Computed values

With DFT-r2SCAN, we obtain for tetragonal CoPt5Ni2 (I4/mmm) a volumetric mass density of 17.22 g/cm^3, a ⟨dNN⟩ of 2.690 angstrom, a cell length a of 5.429 angstrom, a cell parameter along the c axis of 7.537 angstrom, an average nearest-neighbor distance around Co (CN = 12) of 2.698 angstrom and an average nearest-neighbor distance around Pt (CN = 12) of 2.698 angstrom.

Calculations on hexagonal Na3AgTe (P63/m) with rev-vdW-DF2 (remark: doubtful) yield a density of states within about 0.2 eV of the Fermi energy of 0.211 states/eV per atom.

With DFT-r2SCAN, we obtain for orthorhombic Ta3GaB3 (Imm2) a density of states within about 0.4 eV of the Fermi energy of 0.336 states/eV per atom and a largest normal-mode wavenumber at the simulation cell's Brillouin-zone center of 705.1 cm^-1.

Calculations on monoclinic KSnFI2 (P21/m) (under biaxial strain of -3% in the (001) plane) with DFT (LDA) yield an average volume per atom of 28.6 Å³ per atom.

With r2SCAN+rVV10, we obtain for τ-manganese aluminum (-0.5% strain applied along the [100] axis) a density of states within about 0.2 eV of the Fermi energy of 0.502 states/eV per atom, an average vF of 5.478 10⁵ m/s, a spin polarisation in the vicinity of the Fermi level of -44.26 %, a largest atomic spin magnetic moment of 2.861 μ_B, a total energy per atom referenced to zero strain of 0.233 meV atom⁻¹ and a stress along the uniaxial loading direction (positive for tension) of -1.184 GPa. Experiment gives unstrained MnAl (τ, P4/mmm) an ordered moment of 1.94 μB (for Mn).

Calculations on MgV2O6 (C2/m) (-3.6% uniaxial strain along [100]) with DFT-PBEsol (remark: doubtful: a label or description may not fit the structure that was computed) yield a computed E_gap of 2.69 eV.

Calculations on CoCN2 (P63/mmc) with vdW-DF2 yield an average volume per atom of 9.7 Å³ per atom.

Calculations on KZrAsO5 (C2/c) with DFT-PBEsol yield an average volume per atom of 14.5 Å³ per atom.

Calculations on MgSiO3 (Ibam) (+1.12% shear strain between [001] and [010]) with DFT-r2SCAN yield a total energy per atom referenced to zero strain of 0.270 meV atom⁻¹ and a τ of 0.553 GPa.

With SG4, we obtain for orthorhombic Ca4Ir2Pt2C3N (Fmmm) an average volume per atom of 16.8 Å³ per atom.

Calculations on Cu2ZnSnSe3Te (Cm) (+1.2% biaxial strain in the (001) plane) with DFT (LDA) yield a density of states within about 0.2 eV of the Fermi energy of 0.107 states/eV per atom.

With DFT-r2SCAN, we obtain for orthorhombic Ti3NiPd2Ge3 (Amm2) (uniaxial [100] strain of +4.5%, laterally clamped) a frequency of the lowest Γ-point optical mode (negative values denote imaginary frequencies) of 75.03 cm^-1.